clean rutile TiO2(110), ordered monolayer of the carboxylic acid C7H5F9O2 (R-COOH → RCOO* + H*, R = 1H,1H,2H,2H-perfluorohexyl, H* on a surface anion), surface density 2.09 molecules per nm², 2 in each cell; rev-vdW-DF2 (remark: this kind of calculation missed its lab check; sensitive to the slab's thickness); adlayer thickness from the outermost atom of the uncoated surface to that of the adsorbates, disregarding hydrogen 6.0 Å
clean Ta-terminated θ-TaN(0001), ordered monolayer of the amine C6H7N (R-NH2 → RNH2*, R = phenyl), surface density 4.48 molecules per nm², 2 in each cell; rev-vdW-DF2 (remark: this kind of calculation missed its lab check; a ring has leant over, and binds through its carbons); adlayer thickness from the outermost atom of the uncoated surface to that of the adsorbates, disregarding hydrogen 4.5 Å